According to r²SCAN, MgCoNi14 in Amm2 has a mean Bader atomic volume of magnesium of 4.5 Å3, a mean Bader atomic volume of cobalt of 11.7 Å3 and a mean Bader atomic volume of nickel of 11.2 Å3.